| formula | symmetry | theory | remark | energy of mixing ΔE_mix (reference states: Pt2SSe3 and Pt2STe3, both in space group P3m1) [meV per atom] |
|---|---|---|---|---|
| Pt2STe2Se | P3m1 | DFT-LDA | doubtful: it includes the strain energy of another functional's geometry | -4.456 |